{"formula": "aluminum bismuth telluride (Al2Bi2Te3)", "sg": "R-3m", "case": "Br_{Te} (3-fold site), 1 in 12", "xc": "DFT (LDA)", "remark": "doubtful: it includes the strain energy of another functional's geometry", "substitution energy [eV]": -0.95}